MoCp(CO) adsorbed on Mo(111) by RPBE//rev-vdW-DF2 (remark: the same calculation in rev-vdW-DF2 missed its lab check) -> formation energy (against Mo(s), CH4(g), H2O(g) and H2(g)) 6.77 eV
CCHCHC(C)CHC adsorbed on Ru(0001) by r²SCAN+rVV10//rev-vdW-DF2 (remark: the same calculation in rev-vdW-DF2 missed its lab check) -> formation energy (against CH4(g) and H2(g)) 7.32 eV
N_O defect in amorphous InGaZnO$_4$, at an O site originally bonded to Zn at 1.97 Å, In at 2.06 Å, In at 2.20 Å, In at 2.21 Å, Fermi level at the conduction band minimum, against ½N2 and ½O2 by HSE06 hybrid DFT (remark: a learned potential made the glass; not checked against measurements, and a related check on crystals missed; a single hole may be bound too weakly; one site in one model) -> formation energy (charge 0) 4.90 eV